Simulation summary

Al<sub>3</sub>PAs<sub>2</sub> [I-4m2], lattice fixed to that of Ga<sub>3</sub>PAs<sub>2</sub>
functional: r2SCAN meta-GGA
lowest optical phonon frequency at Γ (imaginary shown as negative): 100.5 cm⁻¹

SnPtO<sub>4</sub> [Cmmm]
functional: DFT (PBEsol)
E<sub>f</sub>: -1.12 eV per atom

Ti<sub>2</sub>Nb<sub>2</sub>MoNi [P4mm], +3% isotropic strain within the (110) plane
functional: r2SCAN meta-GGA
ε<sub>⊥</sub> (normal to the (110) plane): -3.882 %

Zn<sub>4</sub>InGaO<sub>7</sub> [P6<sub>3</sub>/mmc]
functional: MACE-MPA-0+D3(BJ) (machine-learned potential)
Hill shear modulus: 46.61 GPa
Hill-averaged Young's modulus: 126.2 GPa
elastic stiffness coefficient c<sub>11</sub>: 208.4 GPa
elastic stiffness coefficient c<sub>12</sub>: 122.5 GPa
elastic stiffness coefficient c<sub>13</sub>: 99.79 GPa
elastic stiffness coefficient c<sub>33</sub>: 235.9 GPa

Nb<sub>3</sub>MoC<sub>2</sub>N<sub>2</sub> [P3m1]
functional: PET-OMat-S (machine-learned potential)
remark: without LO-TO splitting
top zone-centre optical mode: 706 cm⁻¹

MgLa<sub>2</sub>CrO<sub>6</sub> [R-3]
functional: SCAN
magnetization M: 0.20 μB/atom

LaSc<sub>3</sub>As<sub>4</sub>Se<sub>4</sub> [Pm], +2.25% isotropic strain within the (010) plane
functional: DFT-LDA
calculated band-gap energy: 0.00 eV

RhNi<sub>3</sub>Cu<sub>4</sub> [I4/mmm], under 15 GPa pressure
functional: DFT (PBEsol)
cell parameter a: 3.466 angstrom
cell parameter along the c axis: 14.10 angstrom
calculated density: 10.45 g/cm3
average nearest-neighbor distance ⟨d<sub>NN</sub>⟩: 2.433 angstrom

Ni<sub>4</sub>BGe [P4/mmm]
functional: HSE06 hybrid DFT
calculated band-gap energy: 0.00 eV

Au4Ag2Bi3 [C2/m]
functional: DFT (PBEsol)
calculated density: 14.02 g/cm3
average nearest-neighbor distance ⟨d<sub>NN</sub>⟩: 2.843 angstrom
cell parameter a: 10.98 angstrom
unit-cell edge length b: 3.196 angstrom
cell parameter along the c axis: 11.15 angstrom
β (conventional cell): 99.32 deg

UCo<sub>2</sub>Ge<sub>2</sub> [I4/mmm], +1.6% isotropic strain within the (001) plane
functional: DFT-LDA
N(E) within ~0.2 eV of E<sub>F</sub>: 1.789 states/eV per atom
spin polarization near the Fermi level: 57.99 %
maximum local spin moment: 1.121 Bohr magnetons
strain energy per atom: 3.252 meV atom⁻¹
⟨σ<sub>∥</sub>⟩ (tension positive): 2.808 GPa

Nb<sub>7</sub>Ru [Im-3m]
functional: MACE-MPA-0 (machine-learned potential)
lowest optical phonon frequency at Γ (imaginary shown as negative): 96.49 cm⁻¹

CaC2 [I4/mmm], -3.6% biaxial strain in the (110) plane
functional: DFT (PBEsol)
hole effective mass (harmonic mean over directions): 1.725 m0
strain energy per atom: 28.07 meV atom⁻¹
⟨σ<sub>∥</sub>⟩ (tension positive): -8.754 GPa

ReRu<sub>2</sub>Sb [I4/mmm]
functional: HSE06 hybrid DFT
remark: without LO-TO splitting
top zone-centre optical mode: 249 cm⁻¹

Tl4CdHgSi2Se8 [P-42m], on the lattice of Tl4CdHgSi2Te8
functional: MVS
hole effective mass (harmonic mean over directions): 1.017 m0
50th-percentile optical transition energy: 4.984 eV

TaNiSi<sub>2</sub> [Cmcm]
functional: r2SCAN meta-GGA
N(E) within ~0.2 eV of E<sub>F</sub>: 0.442 states/eV per atom
Hill shear modulus: 74.71 GPa
Hill-averaged Young's modulus: 196.6 GPa
ν<sub>VRH</sub>: 0.316
polycrystalline longitudinal elastic wave velocity v<sub>l</sub>: 5.550 km/s
polycrystalline shear wave velocity: 2.879 km/s